r2SCAN predicts that Ge4NiPt3Sr2 [P-4m2, tetragonal] has a CIELAB lightness L* of 80, a CIE a* of 4, a b* value of 8 and a C*_ab of 9.